Simulation summary

elementary step Me-amd_ads + H$_2$O$_2$_ads → HMe-amd_ads + OOH_ads on the (111) facet of Cu, HMe-amd: N,N'-dimethylacetamidine, Me-amd: N,N'-dimethylacetamidinate by harmonic transition-state theory on r²SCAN+rVV10//rev-vdW-DF2 (remark: the same calculation in rev-vdW-DF2 missed its lab check on barriers; a lower minimum lies just before the saddle) => log10 of the forward rate constant in s⁻¹ (200 °C, per site at unit coverages) 12.7, log10 of the forward rate constant in s⁻¹ (300 °C, per site at unit coverages) 12.3, log10 of the forward rate constant in s⁻¹ (400 °C, per site at unit coverages) 12.0
reaction Ir(Cp)* → Ir(cyclo[CCHCHCHCH])* + H* on Ir(211) by harmonic transition-state theory on rev-vdW-DF2 (remark: this method missed its lab check on barriers) => log10 of the forward rate constant in s⁻¹ (200 °C) 7.2, log10 of the forward rate constant in s⁻¹ (300 °C) 8.2, log10 of the forward rate constant in s⁻¹ (400 °C) 9.0, log10 of the backward rate constant in s⁻¹ (300 °C, per site at unit coverages) 5.7
HCO* dissociation to CO* and H* on the Mo/N termination of β-Mo$_2$N(001) by harmonic transition-state theory on rev-vdW-DF2 (remark: this method missed its lab check on barriers) => log10 of the forward rate constant in s⁻¹ (200 °C) 10.5, log10 of the forward rate constant in s⁻¹ (300 °C) 11.0, log10 of the forward rate constant in s⁻¹ (400 °C) 11.3, log10 of the backward rate constant in s⁻¹ (300 °C, per site at unit coverages) 7.7
the reaction SiClCH3* → CH3* + SiCl* on Si-terminated C54-TiSi2(111) by harmonic transition-state theory on rev-vdW-DF2 (remark: this method missed its lab check on barriers) => log10 of the forward rate constant in s⁻¹ (200 °C) -0.7, log10 of the forward rate constant in s⁻¹ (300 °C) 1.6, log10 of the forward rate constant in s⁻¹ (400 °C) 3.3, log10 of the backward rate constant in s⁻¹ (300 °C, per site at unit coverages) 5.4